Computed values

InAl7N8 (Cm), -0.8% uniaxial strain along [100] / DFT (PBEsol) / unit cell dimension a 20.93 Å / lattice constant b 3.163 Å / unit-cell parameter c 5.493 Å / volumetric mass density 3.926 g/cm³ / average nearest-neighbor distance ⟨d_NN⟩ 1.897 Å / shortest In–neighbor distance in the first coordination shell 2.062 Å
Cu3VTi2 (No. 156) / PET-OMat-S (machine-learned potential) / heat of formation 0.1 eV atom⁻¹
ScInO3 (No. 161) / MACE-MPA-0 (machine-learned potential) / C44 70.87 GPa / VRH Poisson's ratio 0.308 / longitudinal sound velocity v_l (polycrystalline) 6.857 km/s / polycrystalline transverse sound velocity 3.614 km/s / Debye temperature derived from elastic moduli 516.6 K
ScNbO4 (P-4m2), on the lattice of YNbO4 / DFT (PBEsol) (remark: doubtful) / orientationally averaged effective hole mass (harmonic average) 1.779 mₑ